{"formula": "hexagonal cadmium selenide", "xc": "PBE", "calculated energy band gap [eV]": 0.51, "experiment": "band gap = 1.74 eV (hexagonal)"}